Calculated properties

formula & symmetry & theory & theoretical density [g/cm^3] & ΔE vs. competing phases [meV atom⁻¹] \\
\hline
SiH2Br2 & P21/m & r²SCAN+D4 & 2.51 & 1 \\